Computed values

[r2SCAN+rVV10 with HSE06 band edges] CeO2(110) with an Ag(111) overlayer: Schottky barrier Φn = 1.09 eV
[r2SCAN] Ru2Si–GaAs(110) interface: interfacial energy σ = 0.52 J m-2
[r2SCAN+rVV10] P-6m2 MoC(10-10) on I-4 ZnIn2Te4(100) (remark: this method failed a lab check: work of separation): work of separation per unit area = 1.07 J m-2
[r2SCAN+rVV10 with HSE06 band edges] SnO monolayer supported on TiS2 (remark: this method failed a lab check: a barrier's change between two contacts, against spectra): Schottky barrier Φn = 3.221 eV, Schottky barrier Φp = 0.768 eV
[r2SCAN] S-for-Ge/Si substitution at the CoSi2(001)/Si0.5Ge0.5(001) heterointerface, at a coverage of 1.62 × 10¹⁴ atoms cm⁻² (remark: another sort of site lies lower; a nearly equal site gives another shift; the contact is strongly strained; a lone dopant may differ; an idealized interface; this method failed its lab check): energy change on moving the impurity from the main interface site to the Si site in the second atomic layer of CoSi2 = 0.26 eV, relative energy (Co site in bulk-like CoSi2 vs. main interface site) = 0.81 eV, relative energy (Si site in bulk-like CoSi2 vs. main interface site) = 1.03 eV
[r2SCAN+rVV10] hexagonal MoN(10-10) covered by tetragonal LaOCl(001) (remark: this method missed its lab check): out-of-plane ε∞ of the film = 3.95
[a dielectric-dependent hybrid+SOC] PbTiO3/LaGaO3 (substrate: LaGaO3(001)) (remark: this method failed a lab check: barrier for electrons): band offset CBM(LaGaO3) − CBM(PbTiO3) = 2.230 eV
[r2SCAN+rVV10] trigonal AlPO4(0001) covered by hexagonal Cr2AlC(0001): minimum interfacial distance = 2.02 Å, potential step due to the interface dipole = -0.72 eV